Calculated properties

At the r2SCAN+rVV10 shifted to the HSE06 gap level, sodium thallium plutonium iodide (Na2TlPuI6) (space group R3, no. 146) shows a n∞ of 1.94, a high-frequency dielectric constant of 3.76, a 589 nm refractive index of 2.00, an optical birefringence (λ → ∞) of 0.004, a Δn(589 nm) of 0.007 and a direct absorption onset at α = 1 μm⁻¹ of 2.84 eV.
According to HSE06, ytterbium magnesium selenide (Yb2MgSe4) (space group Fd-3m, no. 227) has a computed Eg of 1.6 eV.
At the r2SCAN level, intermetallic CoIrSn4 (space group P4/mmm, no. 123) shows a second-order elastic constant C11 of 169 GPa, a second-order elastic constant C12 of 91.0 GPa, a second-order elastic constant C13 of 87.7 GPa, a second-order elastic constant C33 of 186 GPa, a second-order elastic constant C44 of 36.2 GPa and a second-order elastic constant C66 of 48.6 GPa.
At the r2SCAN+U shifted to the HSE06 gap level, bismuth cobalt aluminum oxide (Bi2CoAlO6) (space group R3, no. 146) shows a refractive index for 589 nm light polarised normal to the c axis of 2.57 and a refractive index nc at 589 nm of 2.50.
At the r2SCAN+SOC level, C2H12GaN2O11P3 (space group Cc, no. 9) shows a valence-band spin-splitting energy of 0.00 meV and a CB spin splitting of 0.00 meV.
At the r2SCAN level, intermetallic Ca3Ag4Ga2 (space group C2/m, no. 12) shows an average volume of calcium atoms by Bader partitioning of 14.7 Å3, an average volume of silver atoms by Bader partitioning of 28.2 Å3 and an average volume of gallium atoms by Bader partitioning of 23.7 Å3.
According to r2SCAN+U+rVV10, lithium strontium manganese bromide (Li2SrMnBr6) (space group R3, no. 146) has an electron effective mass in the ab plane of 11 m₀ and an electron effective mass along c of 21 m₀.
According to r2SCAN, lanthanum aluminum germanide (La3AlGe2) (space group Pnma, no. 62) has a maximum sphere-projected spin moment of 0.18 μB, a mean spin-splitting energy over the uppermost 1 eV of the occupied bands of 0.016 eV, an average spin splitting in the lowest 1 eV of unoccupied states of 0.023 eV, a maximal spin polarization P of the charge current of 19 % and an E(best non-AM order) − E(best AM order) of 1.4 meV per magnetic atom.